Formula & Symmetry & Method & Result \\
\hline
In4Co & I4/mmm & HSE & DOS near EF (about ±0.2 eV) 0.407 states/eV per atom \\
Cr₄Pd & #69 & HSE & DOS near EF (about ±0.4 eV) 0.655 states/eV per atom \\
Ba2AuO2F & R-3m & PET-OMAD-S (machine-learned potential) & cell volume per atom 22.1 A^3/atom \\
Hf₂NiGa & #123 & r²SCAN & D_calc 11.98 g cm⁻³; mean nearest-neighbour (NN) spacing 2.785 angstrom; lattice parameter a 2.997 angstrom; c 7.492 angstrom; Hf-site bond length averaged over the 14 nearest neighbours 3.009 angstrom \\